{"formula": "a free-standing (100) film of 6 cation layers cut from non-polar orthorhombic (Pbcn) ZrO2", "case": "indexed on a 5.0 × 5.6 × 5.2 Å cell, at +3% biaxial strain, bare", "xc": "HSE06 on r2SCAN+rVV10 geometries", "remark": "not checked against measurements", "total energy of the uncleaved crystal at matching strain relative to that of undeformed monoclinic bulk (space group P21/c) [meV per cation]": 113.7}
{"formula": "a free-standing (001) film of 6 cation layers cut from polar orthorhombic (Pca21) HfO2", "case": "polar axis c, at +1.5% biaxial strain, bare, faces named by its polarization as cut", "xc": "one-shot HSE06 on r2SCAN+rVV10 orbitals and geometries", "remark": "not checked against measurements", "total energy of the uncleaved crystal at matching strain relative to that of undeformed monoclinic bulk (space group P21/c) [meV per cation]": 91.8}
{"formula": "unsupported 5-cation-layer (111) slab cleaved from ferroelectric o-Hf0.5Zr0.5O2 (Pca21)", "case": "polar axis c, Hf and Zr in alternate planes, at -3% biaxial strain, bare, faces named by its polarization as cut", "xc": "r2SCAN on r2SCAN+rVV10 geometries", "remark": "not checked against measurements", "total energy of the uncleaved crystal at matching strain relative to that of undeformed monoclinic bulk (space group P21/c) [meV per cation]": 148.9}